Simulation summary

[DFT-PBEsol] barium zinc tungstate (Fm-3m), -2.4% [110] uniaxial strain: effective mass of electrons = 1.44 m0
[PET-OMAD-S+D3(BJ) (machine-learned potential)] Ga2AlAs3 (P3m1), +1.5% biaxial strain in the (0001) plane: energy difference ΔE with respect to the unstrained lattice = 4.641 meV/atom, mean in-plane stress σ∥ (positive = tensile) = 2.202 GPa